Si(111) with each top-layer Si atom bearing one H, reaction Si-H* + HfCl4 → Si-HfCl3* + HCl (ligand exchange on a hydrogen-ended surface), cell cross-section 1.15 nm² parallel to the surface
functional: transition-state theory on r²SCAN+rVV10
remark: not checked against measurements
decadic logarithm of the rate per available site in 1/s, from the gas phase over the barrier, at 1 Torr and 100 °C: -21.9
decadic logarithm of the rate per available site in 1/s, from the gas phase over the barrier, at 1 Torr and 200 °C: -17.0
decadic logarithm of the rate per available site in 1/s, from the gas phase over the barrier, at 1 Torr and 300 °C: -13.7
decadic logarithm of the rate per available site in 1/s, from the gas phase over the barrier, at 1 Torr and 400 °C: -11.4
log10 of the rate constant in s⁻¹ from the adsorbed state at 100 °C: -14.5
log10 of the rate constant in s⁻¹ from the adsorbed state at 200 °C: -8.7